DFT results

Task: estimate the DFT (LDA) result for SnTiBa2O6 (P4/mmm) ((110) biaxial strain, ε = -3%).
Answer: a 4.014 Å, c lattice constant 7.791 Å, crystallographic density D_x 7.114 g/cc, mean nearest-neighbour distance 2.119 Å, shortest bond length from Ti to its first coordination sphere 1.879 Å and longest center-to-vertex distance in the Ti coordination polyhedron 2.007 Å

Q: What does DFT (PBE) give for L12 Ag3Au (same cell size and shape as MgAg3)?
A: The ν_H is 0.373, the v_L (polycrystal) is 3.300 km/s, the polycrystalline shear wave velocity is 1.486 km/s and the Debye temperature Θ_D from the average sound velocity is 190.4 K.

Task: estimate the PET-OMat-S (machine-learned potential) result for PdNiSi4 (R-3m).
Answer: volume 14.8 Å3/atom

Task: estimate the LDA (VWN) result for PtZrS4 (P3m1) (remark: doubtful: the gap is so narrow that the bands may be inverted).
Answer: hole effective mass m_h* harmonically averaged over directions 1.155 m0